When the reaction O-H* + MoO2Cl2 → O-MoO2Cl* + HCl at a full inhibitor layer of aniline (bound by aniline + NH2* → C6H6N* + NH3; 3.8 per nm²) on aminated m-HfO<sub>2</sub>(001) slab carrying bridge-bonded NH<sub>2</sub> (3.8 nm⁻²) and bridge-bonded OH (3.8 nm⁻²) (1.06 nm² cell) is calculated with rev-vdW-DF2//r2SCAN+rVV10 (remark: not checked against measurements; from a constrained structure, not a true saddle; the slab has a lower form), the saddle-point energy relative to the isolated reactants is 1.33 eV, the transition-state energy relative to the adsorbed state is 1.75 eV and the E<sub>TS</sub>(inhibited) − E<sub>TS</sub>(uninhibited), each at its best site is 1.86 eV.
When the reaction [C4H9S]* + HfI4 → I* + [C4H9S]HfI3 at a full inhibitor layer of butanethiol (bound by BuSH → C4H9S* + ½ H2; 6.1 per nm²) on clean W(110) (1.48 nm² cell) is calculated with rev-vdW-DF2//r2SCAN+rVV10 (remark: not checked against measurements; an inhibitor lifts off the surface, over an unknown barrier; from a constrained structure, not a true saddle), the saddle-point energy relative to the isolated reactants is 3.66 eV and the transition-state energy relative to the adsorbed state is 4.06 eV.
When the reaction [C6H9]* + RuO4 → [C6H9]O2RuO2* at a full inhibitor layer of 1-hexyne (bound by BuCCH → C6H9* + ½ H2; 6.3 per nm²), less one molecule per cell, on clean Ru(0001) (1.57 nm² cell) is calculated with rev-vdW-DF2//r2SCAN+rVV10 (remark: not checked against measurements; the top may be a constrained point on the way into the layer), the saddle-point energy relative to the isolated reactants is -0.36 eV.
When the reaction SiH2(NEt2)2 → C8H21N2Si* + H* (by C-H scission; SiH2(NEt2)2 = bis(diethylamino)silane) at a full inhibitor layer of butanethiol (bound by BuSH → C4H9S* + ½ H2; 6.1 per nm²), less one molecule per cell, on clean Cu(111) (1.48 nm² cell) is calculated with r2SCAN+rVV10 (remark: not checked against measurements; an unconfirmed saddle), the saddle-point energy relative to the isolated reactants is 1.61 eV, the transition-state energy relative to the adsorbed state is 2.29 eV and the E<sub>TS</sub>(inhibited) − E<sub>TS</sub>(uninhibited), each at its best site is 2.37 eV.
We ran rev-vdW-DF2//r2SCAN+rVV10 on the reaction Ru(tmm)(CO)3 → Ru(tmm)(CO)2* + CO* (Ru(tmm)(CO)3 = tricarbonyl(trimethylenemethane)ruthenium) at a full inhibitor layer of phenol (bound by phenol → C6H5O* + ½ H2; 5.6 per nm²) on bare TiN(100) (1.78 nm² cell) (remark: not checked against measurements; a surface atom is drawn up, over an unknown barrier; from a constrained structure, not a true saddle) and found that its saddle-point energy relative to the isolated reactants is 5.71 eV, its transition-state energy relative to the adsorbed state is 6.07 eV and its E<sub>TS</sub>(inhibited) − E<sub>TS</sub>(uninhibited), each at its best site is 6.01 eV.